Simulation summary

DFT (r2SCAN) predicts that orthorhombic LaRhO₃ (at 300 K) has a lattice thermal conductivity within one 100 nm grain (a) of 4.5 W/(m K), a lattice thermal conductivity within one 100 nm grain (b) of 4.1 W/(m K) and a lattice thermal conductivity within one 100 nm grain (c) of 4.3 W/(m K).
DFT (r2SCAN) gives Pb2Sb2O7 (Ima2) (at 300 K) a lattice thermal conductivity within one 100 nm grain (a) of 1.6 W/(m K), a lattice thermal conductivity within one 100 nm grain (b) of 1.4 W/(m K) and a lattice thermal conductivity within one 100 nm grain (c) of 1.4 W/(m K).
DFT (r2SCAN) predicts that EuCrO4 (I41/amd) (at 600 K) has a lattice thermal conductivity within one 100 nm grain (a) of 2.2 W/(m K), a lattice thermal conductivity within one 100 nm grain (b) of 2.2 W/(m K) and a lattice thermal conductivity within one 100 nm grain (c) of 2.7 W/(m K).
DFT (r2SCAN) gives ErBi2O4I (P4/mmm) (at 300 K) a lattice thermal conductivity within one 100 nm grain (a) of 5.6 W/(m K), a lattice thermal conductivity within one 100 nm grain (b) of 5.6 W/(m K) and a lattice thermal conductivity within one 100 nm grain (c) of 0.80 W/(m K).